Calculated properties

compound & space group & functional & result \\
\hline
Cu2CoCl5 & Cm & r2SCAN+U+rVV10 & Cu 3d partial density of states at the Fermi level per eV per Cu atom 0.083; Co 3d partial density of states at the Fermi level per eV per Co atom 0.002; Cl 3p partial density of states at the Fermi level per eV per Cl atom 0.015 \\
Pt$_{3}$NiFe$_{2}$ & P4/mmm, no. 123 & DFT (r2SCAN) & 3d orbital population per Fe atom (occupied states) 6.5; centre of gravity of the occupied Fe 3d states with respect to the Fermi energy -3.31 eV; 3d orbital population per Ni atom (occupied states) 8.7; centre of gravity of the occupied Ni 3d states with respect to the Fermi energy -2.01 eV; 5d orbital population per Pt atom (occupied states) 9.0; centre of gravity of the occupied Pt 5d states with respect to the Fermi energy -3.78 eV \\
SrAg2SeS & I4cm & r2SCAN+rVV10 shifted to the HSE06 gap & long-wavelength limit of the optical refractive index n$_{∞}$ 2.44; ε$_{inf}$ 5.97; optical constant n at 589 nm 2.68; long-wavelength birefringence 0.004; optical anisotropy Δn (589 nm) 0.001; E$_{onset}$ (direct absorption, α = 1/μm) 1.87 eV \\
Rh$_{3}$CaO$_{6}$ & P2$_{1}$/m, no. 11 & DFT (r2SCAN) & closest Rh–O contact distance 1.92 Å; closest Ca–O contact distance 2.40 Å \\
LiV$_{2}$O$_{7}$P & P2$_{1}$, no. 4 & r2SCAN+U & 3d orbital population per V atom (occupied states) 2.9; mean energy of the filled vanadium 3d states measured from the valence band edge -3.54 eV; 3p orbital population per P atom (occupied states) 1.0; mean energy of the filled phosphorus 3p states measured from the valence band edge -6.74 eV; 2p orbital population per O atom (occupied states) 5.0; mean energy of the filled oxygen 2p states measured from the valence band edge -4.06 eV \\
SnY$_{3}$K$_{3}$S$_{8}$ & R$\bar{3}$m, no. 166 & r2SCAN+rVV10 & calculated VBM–CBM gap 1.08 eV \\
AlZnSc & P$\bar{6}$m2, no. 187 & DFT (r2SCAN) & abs(C$_{Q}$) for Zn 17.6 MHz; frequency of the uppermost Zn NQR line 5.28 MHz; Al-site V$_{zz}$ 2.23 ×10²¹ V/m²; η$_{Q}$(Al) 0.00; abs(C$_{Q}$) for Al 7.89 MHz; frequency of the uppermost Al NQR line 2.37 MHz \\
Ni$_{3}$Tm$_{2}$Si$_{5}$ & Ibam, no. 72 & DFT (r2SCAN) & average volume of thulium atoms by Bader partitioning 14.2 Å^3; average volume of nickel atoms by Bader partitioning 14.2 Å^3; average volume of silicon atoms by Bader partitioning 14.8 Å^3 \\
Sc4CuAl12 & Im-3m & DFT (r2SCAN) & density of states at the Fermi energy 0.35 per eV per atom \\
Sn$_{3}$AgPd$_{4}$Ca$_{2}$ & P$\bar{4}$m2, no. 115 & DFT (r2SCAN) & lightness in the CIE L*a*b* color space 82; CIE 1976 a* coordinate 4; color parameter b* 15; metric chroma C*$_{ab}$ 16 \\
alpha-rubidium telluride & Pnma, no. 62 & r2SCAN+rVV10 & electron effective mass along c 0.26 m0; effective electron mass in the b direction 0.28 m0; electron effective mass along the a axis 0.28 m0 \\
PtPr & Pnma, no. 62 & DFT (r2SCAN) & average volume of praseodymium atoms by Bader partitioning 20.6 Å^3; average volume of platinum atoms by Bader partitioning 28.6 Å^3 \\